AlSi3C3N (space group R3m, No. 160); hybrid DFT (HSE06); electron complexity factor (HSE06): 3.3; HSE06 conduction-band effective mass in the light-mass direction: 0.30 m_0; m_e* (HSE06, heaviest direction): 0.32 m_0; HSE06 minimum direct CB1–CB2 splitting near the CBM: 1.91 eV; assured electron complexity factor (HSE06): 3.3; assured HSE06 electron DOS effective mass: 0.67 m_0
Tl2CaS2 (space group R-3m); hybrid DFT (HSE06); electron complexity factor (HSE06): 3.8; HSE06 conduction-band effective mass in the light-mass direction: 0.92 m_0; m_e* (HSE06, heaviest direction): 1.22 m_0; HSE06 minimum direct CB1–CB2 splitting near the CBM: 0.63 eV; assured electron complexity factor (HSE06): 3.8; assured HSE06 electron DOS effective mass: 2.44 m_0
Ba2Ge2Te5 (space group Pna21, No. 33); hybrid DFT (HSE06); electron complexity factor (HSE06): 1.5; HSE06 conduction-band effective mass in the light-mass direction: 0.30 m_0; m_e* (HSE06, heaviest direction): 0.94 m_0; HSE06 minimum direct CB1–CB2 splitting near the CBM: 0.01 eV; assured electron complexity factor (HSE06): 1.5; assured HSE06 electron DOS effective mass: 0.70 m_0
In2SeS2 (space group P-3m1, No. 164); hybrid DFT (HSE06); electron complexity factor (HSE06): 3.5; HSE06 conduction-band effective mass in the light-mass direction: 0.22 m_0; m_e* (HSE06, heaviest direction): 0.39 m_0; assured electron complexity factor (HSE06): 3.5; assured HSE06 electron DOS effective mass: 0.60 m_0; smallest HSE06 direct gap between the first and second conduction bands near the band edge (up to 5 eV): 3.08 eV
Sn2Be3P4Se (space group P1, No. 1); hybrid DFT (HSE06); electron complexity factor (HSE06): 2.9; HSE06 conduction-band effective mass in the light-mass direction: 0.21 m_0; m_e* (HSE06, heaviest direction): 2.28 m_0; HSE06 minimum direct CB1–CB2 splitting near the CBM: 0.14 eV; assured electron complexity factor (HSE06): 2.9; assured HSE06 electron DOS effective mass: 0.87 m_0
InAsSe3 (space group R3m); hybrid DFT (HSE06); electron complexity factor (HSE06): 1.2; HSE06 conduction-band effective mass in the light-mass direction: 0.16 m_0; m_e* (HSE06, heaviest direction): 0.55 m_0; HSE06 minimum direct CB1–CB2 splitting near the CBM: 0.91 eV; assured electron complexity factor (HSE06): 1.2; assured HSE06 electron DOS effective mass: 0.24 m_0
BeAlSnP3 (space group Imm2); hybrid DFT (HSE06); electron complexity factor (HSE06): 2.7; HSE06 conduction-band effective mass in the light-mass direction: 0.27 m_0; m_e* (HSE06, heaviest direction): 0.44 m_0; HSE06 minimum direct CB1–CB2 splitting near the CBM: 0.26 eV; assured electron complexity factor (HSE06): 2.7; assured HSE06 electron DOS effective mass: 0.69 m_0
Ga2HgSi2Se2 (space group R-3m, No. 166); hybrid DFT (HSE06); electron complexity factor (HSE06): 4.9; HSE06 conduction-band effective mass in the light-mass direction: 0.28 m_0; m_e* (HSE06, heaviest direction): 0.32 m_0; HSE06 minimum direct CB1–CB2 splitting near the CBM: 0.31 eV; assured electron complexity factor (HSE06): 1.8; assured HSE06 electron DOS effective mass: 0.35 m_0